Computed values

formula & symmetry & system & theory & result \\
\hline
LaSc$_{3}$N$_{4}$ & P-43m, cubic & - & LDA & theoretical direct gap E$_{g}$,dir 2.013 eV \\
Zr$_{4}$RuAlN$_{2}$ & P-6m2, hexagonal & - & r²SCAN & mean density of states in a window of roughly ±0.2 eV centred on E$_{F}$ 0.474 states/eV per atom \\
MgZn$_{5}$Te$_{6}$ & P-31m, trigonal & - & r²SCAN & volume 24.2 Å³ per atom \\
Mn$_{2}$B & I4/mcm, tetragonal & at 8 GPa & GGA-PBEsol & mean density of states in a window of roughly ±0.2 eV centred on E$_{F}$ 0.768 states/eV per atom \\